Calculated properties

| compound | space group | system | theory | remark | result |
|---|---|---|---|---|---|
| monoclinic HfO2 | P21/c | Ba on Hf's site next to S on O's site, charge +1, spin 1/2, on the O site with 3 Hf at a mean 2.08 Å, about C1 symmetry, nucleus: Hf with 7 O at 2.09 to 2.27 Å and 1 S at 2.54 Å, 2.54 Å from the atom with the most spin | DD-PBE0 on HSE06 geometries | this charge is never the stable one | spin density integrated over the atom's Voronoi cell 0.000 electrons |
| 4H-SiC | - | pair made of beryllium at the silicon position and a hydrogen interstitial defect (Be_Si–H_i), 4H polytype, charge 0, spin 1/2, on the quasi-cubic site of Si, about C1 symmetry, nucleus: Si with 4 C at 1.87 to 1.90 Å, 1.87 Å from the atom with the most spin | HSE06 | - | spin density integrated over the atom's Voronoi cell 0.004 electrons; N_s↑ − N_s↓ in the atom's PAW sphere -0.002 electrons; p-projected spin magnetization within the atom's PAW sphere -0.002 electrons; N_d↑ − N_d↓ in the atom's PAW sphere 0.008 electrons |